DFT results

crystal & symmetry & system & functional & result \\
\hline
Al2PAs & P3m1, No. 156 & at 1.5 GPa & GW (G0W0@PBEsol) & calculated smallest direct gap 2.594 eV \\
copper cobalt tin sulfide (Cu2CoSnS4) & Fmm2, No. 42 & +2% uniaxial strain along [001] & mBJ & magnetization M 0.00 μB/atom \\